DFT results

MoC (space group P-6m2, No. 187), V dissolved, rich limits set by the pure elements or spontaneous vacancies, ignoring other compounds | optB86b-vdW on r2SCAN geometries (remark: the same calculation in r2SCAN missed its lab check) | Q (V_Mo mechanism, equilibrium, Mo-rich, from the most stable site) 8.93 eV | equilibrium activation energy Q for diffusion via Mo vacancies in the C-rich limit, measured from its lowest-energy site 8.48 eV
MoP (space group P-6m2, No. 187), Re dissolved, rich limits set by the pure elements or spontaneous vacancies, ignoring other compounds | PBEsol on r2SCAN geometries (remark: the same calculation in r2SCAN missed its lab check) | Q (V_Mo mechanism, equilibrium, Mo-rich, from the most stable site) 6.40 eV | equilibrium activation energy Q for diffusion via Mo vacancies in the P-rich limit, measured from its lowest-energy site 4.88 eV